crystal & functional & remark & electronic dielectric constant & ε(0) \\
\hline
Zr0.63Hf0.32La0.05O1.975 glass & r2SCAN+rVV10 & a learned potential made the glass & 4.55 & 23.0 \\
Ti0.48La0.35Hf0.17O1.825 glass & r2SCAN+rVV10 & a learned potential made the glass & 4.66 & 25.1 \\
amorphous Ge25Sb25Se50 & r2SCAN+rVV10 & a learned potential made the glass & 12.6 & 27.4 \\
Si0.56B0.25Al0.1Li0.09O1.69 glass & r2SCAN+rVV10 & a learned potential made the glass & 2.16 & 4.18 \\